Computed values

Calculations on an In atom (bonded to 5 O; 3.75 Å from the defect) at an O vacancy (charge 0; the missing O was bonded to 3 In and 1 Ga; nearest metals In at 1.6 Å, In at 2.2 Å, In at 2.5 Å, Ga at 2.6 Å and Zn at 3.4 Å) in amorphous InGaZnO4 of low density (4.75 g/cm³) with r2SCAN meta-GGA (remark: such values missed their lab check, which had only other elements; a learned potential made the glass) yield an indium-115 quadrupolar coupling C_Q of 266 MHz and a quadrupolar asymmetry parameter η_Q of 0.45. With r²SCAN with HSE06 band edges, we obtain for the point defect P_O in ferroelectric lithium niobate [#161] (remark: such peaks were too low in GaN; this method missed its lab check on levels) a vertical emission energy for radiative hole capture by the -1 state of 2.51 eV. Calculations on Y,Nb-codoped polar orthorhombic ZrO2 (Pca2₁) with 6.25% Y and 6.25% Nb on the cation sites ((001)-oriented film at -2% biaxial strain, single Zr28Y2Nb2O64 special quasirandom structure) with DFT-LDA (remark: not checked against measurements) yield an a of 5.112 Å, a lattice parameter b of 4.923 Å and a c of 5.115 Å. Calculations on a freestanding ZnO thin film with (0001) orientation and 6 cation layers derived from the wurtzite structure (P63mc) (2 each of Cl⁻ and H⁺ adsorbed on the positive and negative surfaces, respectively, per 2×2 cell of 36 Å²) with one-shot HSE06 on r²SCAN+rVV10 orbitals and geometries (remark: not checked against measurements) yield a specific surface energy (mean of both faces, relative to the crystal and free HCl at 0 K) of 0.1 J m⁻² and an excess energy over bulk wurtzite (space group P63mc) and isolated HCl at 0 K of 13.8 meV per cation. With rev-vdW-DF2, we obtain for adsorbed Al(CH3)Br on Mo(110) (remark: a bond is so stretched that an adsorbate may be little more than its pieces; some starts fell apart, so it may be short-lived) a nearest surface Mo distance from adsorbate Al of 2.63 Å, a nearest surface Mo distance from adsorbate Br of 2.67 Å, a r(Al–C) within the adsorbate of 1.96 Å and a r(C–H) within the adsorbate of 1.10 Å. With rev-vdW-DF2, we obtain for MoO(NH2)Cl2* → MoO(HCl)(NH)Cl* on the Mo/N-terminated β-Mo2N(001) surface (remark: this method puts whole depositions too far uphill) a reaction energy at infinite separation of the adsorbed species of 2.47 eV. Calculations on wurtzite GaN with 25% Sc on the cation sublattice ((0001) growth plane, +3% biaxial strain, one quasi-random Ga36Sc12N48 simulation cell, free of domain walls) with r²SCAN+rVV10 (remark: not checked against measurements) yield a piezoelectric stress coefficient e33 of 2.37 C/m², a piezoelectric stress coefficient e31 of -0.33 C/m², a piezoelectric stress coefficient e15 of -0.11 C/m² and a piezoelectric modulus e31,f of a laterally clamped film of -1.55 C/m². With HSE06 (relaxed in HSE06), we obtain for interstitial F in amorphous In-Ga oxide (In:Ga = 1:2) (at a site where it rests at charge -1 as a fluoride ion, with F bonded to In at 2.11 Å, Ga at 2.12 Å, In at 2.46 Å, Fermi level at the conduction band minimum, against ½F2) (remark: a learned potential made the glass; not checked against measurements; one site in one model) a formation energy in charge state -1 of -3.23 eV. With DFT (PBEsol), we obtain for wurtzite Zn0.67Mg0.33O doped with Hf (2.08% of cation sites), charge-compensated by cation vacancies (2.08% of cation sites) (cell and ions relaxed to zero stress, one Zn30Mg16HfO48 SQS cell, single ferroelectric domain) (remark: not checked against measurements) an elastic tensor component C11 of 187 GPa, an elastic tensor component C12 of 112 GPa, an elastic tensor component C13 of 98 GPa, an elastic tensor component C33 of 140 GPa and an elastic tensor component C44 of 41 GPa. Calculations on an In atom (neighbours O at 2.04, 2.17, 2.25 and 2.40 Å; nearest metal Zn at 3.09 Å; 1.6 Å from the defect) with the most spin in its sphere at an O vacancy (charge +1; the missing O was bonded to 2 In and 1 Ga; nearest metals In at 1.6 Å, In at 2.3 Å, Ga at 2.8 Å, Zn at 3.3 Å and Ga at 3.4 Å) in amorphous mixed oxide of indium, gallium and zinc in the atomic proportions 1:3:2 with HSE06 on r²SCAN geometries (remark: not checked against measurements; a learned potential made the glass; this method's Ga and In couplings were 30 to 70% too small in two measured radicals; the isotropic part lacks core polarization; this form is never the stable one in HSE06) yield an isotropic part of the ¹¹⁵In hyperfine tensor of 4535 MHz, a ¹¹⁵In hyperfine coupling tensor principal component (smallest in magnitude) of 4436 MHz, an intermediate-magnitude principal value of the ¹¹⁵In hyperfine tensor of 4439 MHz and a principal value of A(¹¹⁵In) with the largest magnitude of 4730 MHz. With r²SCAN on r²SCAN+rVV10 geometries, we obtain for a C atom (in C4H11NSi; bonded to 3 H and N; C-N 1.51 Å) of reacted SiMe3(NMe2) (split into C4H11NSi (on N and Si), H (on N) and CH3 (on Si)) on bare β-Si3N4(0001) (coverage 0.67 per nm²) (remark: the surface is metastable, as it has a lower form; other products may be lower) a ground-state Bader charge of C of 0.24 e, a net Bader charge of the core-ionized carbon atom, core-hole charge included of -0.81 e and a screening electrons gained by the adsorbate with the core hole (Bader count, which overstates charge transfer) of 0.17. With ωB97X-D3(BJ), we obtain for the transition state of the gas-phase reaction NH3 + Si(CH3)(OSiH3)3 → CH4 + Si(NH2)(OSiH3)3 (singlet path; second reactant: a molecular model of a methyl; surface modeled: a low-k organosilicate) an interatomic distance R(Si-N) of the incipient bond of 1.85 Å and a Mayer bond order (MBO) of the Si–N bond being formed of 0.81. Calculations on gaseous [TaF5]2 (name: tantalum pentafluoride dimer) with ωB97M-V//ωB97X-D3(BJ) (remark: not checked against measurements) yield an adiabatic ionisation potential (AIP) of 13.02 eV, an EA (vertical) of 1.18 eV, an adiabatic electron affinity (AEA) of 2.05 eV and a vertical detachment energy (VDE) of the anion of 3.23 eV. With a collision-limit estimate on r²SCAN-D4//PBE0-D3(BJ), we obtain for the gas-phase reaction SnMe3 → SnMe2 + Me (remark: not checked against measurements) a log10(k∞,max/s⁻¹) at 200 °C of -0.1, a log10(k∞,max/s⁻¹) at 300 °C of 3.0 and a log10(k∞,max/s⁻¹) at 400 °C of 5.2. Calculations on RuO4 adsorbed on a full inhibitor layer of acetic acid (bound by AcOH → C2H3O2* + ½ H2; 7.6 per nm²), less one molecule per cell, on bare Ru(0001) (1.57 nm² cell) with rev-vdW-DF2//r²SCAN+rVV10 (remark: not checked against measurements; its electronic state is in doubt) yield an adsorption energy of the intact molecule, negative when bound of -3.53 eV. Calculations on N2_Te defect in free-standing single-layer 2H-MoTe2 with HSE06 hybrid DFT (remark: such values missed their lab check) yield a (0/-1) CTL above the VBM of 1.06 eV, a (0/-1) CTL below the CBM of 0.51 eV and a position of the 0/-1 defect transition level relative to E_vac of -4.16 eV. With r²SCAN+rVV10, we obtain for a C atom (bonded to O and 2 C) of intact adsorbed acetylacetone (enol) on hydroxylated (-111) surface of monoclinic HfO2 with 2.3 terminal and 2.3 bridging OH groups per nm² (surface coverage 0.76 nm⁻²) (remark: at best metastable, as a reacted form is lower; a bond of the surface opens) a d_C-O of 1.34 Å, a smallest bond length d(C–C) of 1.35 Å, a maximum C–C bond length of 1.49 Å and a vertical distance above the highest heavy atom of the adsorbate-free surface of 1.6 Å. With transition-state theory on r²SCAN+rVV10, we obtain for Ar/graphene (single atom, free-standing sheet, C₆-ring vacancy with its 6 edge atoms replaced by O) (remark: not checked against measurements; rough, by a factor of ten or more; no tunnelling) a log10(k/s⁻¹) for crossing the permeation barrier, per pore, from the gas at 1 bar and 25 °C of 0.4, a common logarithm of the kinetic prefactor in s⁻¹ for transmission through one opening from gas at 1 bar and 25 °C of 5.9, a log10(k/s⁻¹) for crossing the permeation barrier, per pore, from the gas at 1 bar and 400 °C of 3.7 and a common logarithm of the kinetic prefactor in s⁻¹ for transmission through one opening from gas at 1 bar and 400 °C of 6.1. With rev-vdW-DF2//r²SCAN+rVV10, we obtain for the ligand transfer F* + Hhfac → hfac* + HF, which hands hfac to a top In atom (originally bonded to 3 O and 3 F) on bixbyite-structure In2O3(111) fluorinated to 3.4 F per nm² (A = 1.78 nm² per surface cell) (remark: not checked against measurements; the ligand ends on another atom) an E_rxn, isolated reactants to isolated products of -0.15 eV. With rev-vdW-DF2, we obtain for CH3CNCH3/RuAl(100) (Al-terminated) a nearest surface Al distance from adsorbate C of 2.06 Å, a nearest surface Al distance from adsorbate N of 2.00 Å, an adsorbate C–C bond length of 1.50 Å and a longest carbon-nitrogen bond length in the adsorbate of 1.46 Å. Calculations on a Zn atom (bonded to 4 O; 3.98 Å from the defect) at interstitial H (charge -1; as H on metal; nearest metals Zn at 1.6 Å, Zn at 1.7 Å, Zn at 2.9 Å, Ga at 3.2 Å and In at 3.5 Å) in amorphous In-Ga-Zn oxide (In:Ga:Zn = 1:1:4) with r2SCAN meta-GGA (remark: such values missed their lab check; a learned potential made the glass; usually not the lowest form at this charge; includes a lasting rearrangement of the glass) yield a C_Q(⁶⁷Zn) of 24.1 MHz and a quadrupolar asymmetry parameter η_Q of 0.21. Calculations on an extra Rh atom in hydrogenated amorphous silicon carbide (SiC:H) with 42% H (mean over cells' lowest sites) with HSE06 on r²SCAN geometries (remark: not checked against measurements; the glass is a bond-switching model; a charge between them is left out, as it didn't stay on the guest; inside a band) yield a (+3/+1) CTL above the VBM of -0.24 eV. Calculations on an O atom (bonded to 2 In and 2 Zn at 1.91 to 2.34 Å) in amorphous mixed oxide of indium, gallium and zinc in the atomic proportions 5:1:3 (melt-quench model no. 4, without defects) with HSE06 on r²SCAN geometries (remark: such values missed their lab check; a learned potential made the glass) yield an electric quadrupole coupling constant C_Q of the O-17 nucleus of 4.20 MHz. Calculations on GaCl3 adsorbed on clean TiN(100) (slab cell with a surface area of 1.16 nm²) with r²SCAN+rVV10 (remark: not checked against measurements; the adsorbed molecule has a nearly broken bond) yield an adsorption energy of the intact molecule, negative when bound of -3.41 eV.